[r2SCAN molecular dynamics] Si0.5Ge0.5(100)-(2×1), with one H on each dimer atom, then modified (H replaced by F: 4.9 per nm²), recoil ejection of SiF3 from the surface, SiF3 launched as a whole along the outward normal, its Si having 1 bond to surface Ge and lying 0.89 Å below the outermost atom, 1.22 nm² surface cell, T = 0 K (remark: not checked against measurements; the threshold for a recoil of one of its atoms alone could be quite different): critical recoil energy = 3.94 eV, recoil threshold energy normalised by the frozen-atom removal energy = 1.36
[r2SCAN molecular dynamics] Si(100)-(2×1), with one H on each dimer atom, then modified (added HCl: 1.7 per nm²), recoil ejection of Cl from the surface, kick along the outward normal to the Cl atom, which has 1 Cl-Si bond to the surface and is outermost, 1.18 nm² cell at 0 K (remark: this method missed its lab check on differences between elements' cohesive energies): critical recoil energy = 4.83 eV, recoil threshold energy normalised by the frozen-atom removal energy = 1.18
[r2SCAN molecular dynamics] aminated monoclinic HfO2(001), with 3.8 bridging NH2 and 3.8 bridging OH per nm², recoil ejection of OH from the surface, OH with 2 O-Hf bonds to the surface given a translational kick straight out along the normal, its O starting 1.69 Å under the highest atom, in a 1.06 nm² cell at 0 K (remark: not checked against measurements; the threshold for a recoil of one of its atoms alone could be quite different): critical recoil energy = 8.19 eV, recoil threshold energy normalised by the frozen-atom removal energy = 1.22
[r2SCAN molecular dynamics] clean Ru(0001) surface after addition of 4.0 O/nm², recoil ejection of O from the surface, outward normal impulse on an outermost oxygen atom bound to the surface via 3 ruthenium neighbors, 0.76 nm² simulation cell at 0 K (remark: this method missed its lab check on differences between elements' cohesive energies): critical recoil energy = 6.29 eV, recoil threshold energy normalised by the frozen-atom removal energy = 1.03
[r2SCAN molecular dynamics] rearranged form of amorphous Si3N4 with NH2 and NH, recoil ejection of H from the surface, kick along the outward normal to the H atom, which has 1 H-N bond to the surface and is outermost, 1.16 nm² cell at 0 K (remark: not checked against measurements; a learned potential made the glass): critical recoil energy = 5.58 eV, recoil threshold energy normalised by the frozen-atom removal energy = 1.08